Calculated properties

NiSe6I2 (P-1, #2) by LAK → calculated minimum direct gap minus fundamental gap with the LAK functional 0.04 eV